DFT results

Within r2SCAN meta-GGA, TiMnP (Pnma) is found to have a magnetic ordering (Curie) temperature of 601 K, a mean-field ordering temperature of 819 K, a ΘCW of 819 K, a spin-wave exchange stiffness D of 487 meV Å² and a micromagnetic exchange stiffness of 10 pJ/m.

SrFeCoSi2 (strontium iron cobalt silicide) (I-4m2) was studied in r2SCAN meta-GGA, where its magnetic ordering (Curie) temperature equals 171 K and its bandwidth of spin-wave excitations equals 432 meV.

Ge3La10Te3 (P-62m) was studied in r2SCAN meta-GGA, where its magnetic ordering (Curie) temperature equals 80 K, its mean-field ordering temperature equals 272 K, its ΘCW equals 272 K and its bandwidth of spin-wave excitations equals 348 meV.

Within r2SCAN meta-GGA, Ba2IrO4 (barium iridium oxide) (I41/acd) is found to have a magnetic ordering (Curie) temperature of 94 K, a bandwidth of spin-wave excitations of 604 meV, a spin-wave exchange stiffness D of 129 meV Å² and a micromagnetic exchange stiffness of 0.45 pJ/m.